Simulation summary

barium metastannate (space group Cmmm, no. 65), in the unit cell of BaTiO3 | GGA-PBEsol | calculated lowest direct band-gap energy E_dir: 2.483 eV; vs experiment: unstrained BaSnO3 (cubic perovskite, Pm-3m): smallest direct gap = 3.5 eV (approximate)
sulvanite-type copper tantalum telluride | CAM-B3LYP | calculated lowest direct band-gap energy E_dir: 4.768 eV
AgNa2YCl6 (space group R3, no. 146), in the unit cell of KNa2YCl6 | GGA-PBEsol | calculated lowest direct band-gap energy E_dir: 3.634 eV
ScAl2N3 (space group Imm2, no. 44) | DD-RSH-CAM | calculated lowest direct band-gap energy E_dir: 4.347 eV
strontium hexafluorozirconate (space group Fm-3m, no. 225) | DFT-LDA | calculated lowest direct band-gap energy E_dir: 7.051 eV
HgTl2PbCl4 (space group C2/m), -3% biaxial strain in the (100) plane | QSGW | calculated lowest direct band-gap energy E_dir: 4.293 eV
YHOSe (space group P2_1/m, no. 11) | WC | calculated lowest direct band-gap energy E_dir: 2.676 eV
BeCdSi2P4 (space group I-4, no. 82) | r²SCAN | calculated lowest direct band-gap energy E_dir: 1.699 eV
SnGeSi6 (space group Pmm2, no. 25), [010]–[001] shear strain: +1.5% | HSE | calculated lowest direct band-gap energy E_dir: 0.846 eV | strain energy: 1.081 meV atom⁻¹ | tangential stress: 1.049 GPa
Li2CdSnSeSTe2 (space group Cm, no. 8) | AM05 | calculated lowest direct band-gap energy E_dir: 0.596 eV
In4GaP3Sb2 (space group Imm2) | HSE | calculated lowest direct band-gap energy E_dir: 0.421 eV | harmonic average of the effective mass of holes over crystal directions: 0.101 mₑ
sulfur(IV) oxide (space group P2_12_12_1, no. 19), [001]–[010] shear strain: +1.5% | r2SCAN+D4 | calculated lowest direct band-gap energy E_dir: 3.188 eV
PbSiS4 (space group I-4, no. 82) | HSE | calculated lowest direct band-gap energy E_dir: 2.024 eV
Cd3Zn2SeTe4 (space group R3m, no. 160) | HISS | calculated lowest direct band-gap energy E_dir: 1.667 eV
Rb2SnH6 (space group P-3m1, no. 164) | HSE | calculated lowest direct band-gap energy E_dir: 2.292 eV | harmonic average of the effective mass of holes over crystal directions: 0.899 mₑ | Hill shear modulus: 9.97 GPa | E_Hill: 24.54 GPa | elastic stiffness coefficient c11: 37.77 GPa | elastic stiffness coefficient c12: 10.08 GPa
ScAlPAs (space group R3m, no. 160), +1% biaxial strain parallel to (11-20), zero out-of-plane strain | MS-B86bl | calculated lowest direct band-gap energy E_dir: 1.770 eV
Al3B2As5 (space group R3m), +1.2% biaxial strain in the (10-10) plane | GGA-PBEsol | calculated lowest direct band-gap energy E_dir: 0.378 eV
Mg4Si3GeN8 (space group P1, no. 1) | GGA-PBEsol | calculated lowest direct band-gap energy E_dir: 4.007 eV
YHBr2 (space group P6_3/mmc, no. 194), +2.4% biaxial strain parallel to (0001), zero out-of-plane strain | MN15-L | calculated lowest direct band-gap energy E_dir: 4.380 eV
MgZn2SSe2 (space group I-4m2), +3% biaxial strain in the (100) plane | N12-SX | calculated lowest direct band-gap energy E_dir: 2.806 eV
MgSeO4 (space group Pmn21) | HSE | calculated lowest direct band-gap energy E_dir: 5.559 eV | harmonic average of the effective mass of holes over crystal directions: 2.272 mₑ
SrCaNH (space group R3m) | HSE | calculated lowest direct band-gap energy E_dir: 2.883 eV
CaS3 (space group Aea2) | PBEsol+D3(BJ) | calculated lowest direct band-gap energy E_dir: 0.525 eV
K2Cd2OSe2 (space group C2/m), +3% biaxial strain in the (010) plane, other dimensions held | evGW@r2SCAN | calculated lowest direct band-gap energy E_dir: 2.746 eV